DFT results

ZnO, Ni_Zn, charge 0, spin 1, about Cs symmetry, nucleus: O with 3 Zn at 1.96 to 1.97 Å and 1 Ni at 1.99 Å, 1.99 Å from the atom with the most spin | r²SCAN on HSE06 geometries | eQV_zz/h at the ¹⁷O nucleus 1.26 MHz | Voronoi spin population of the atom 0.042 electrons